[r²SCAN+rVV10] free-standing (001)-oriented anatase TiO2 film (I41/amd, 6 cation layers thick), 2×2 surface unit cell, area 57 Å², HF adsorbed on both sides, 3 on each (remark: not checked against measurements; these methods wrongly put other TiO2 phases below rutile): total energy minus the energies of bulk rutile (P42/mnm) and isolated HF at 0 K = -68.7 meV per cation, bulk transformation energy from rutile (P42/mnm) to the polymorph from which the slab was cut = -4.3 meV per cation